Formula	Case	Method	Remark	E_seg^FS, antisite from bulk NiAl to the NiAl fracture surface (negative = binding) [eV]
Al substituting for Ni at the coincidence interface of NiAl(110) with bcc Ta(110)	one antisite atom per 0.70 nm², matched at 2:3 surface cells, rotated by 0°, Ta strained by 0.1% and 0.1%	r2SCAN	not checked against measurements; an idealized interface, with no sites tried inside the Ta; the conductor would break within itself first	-1.19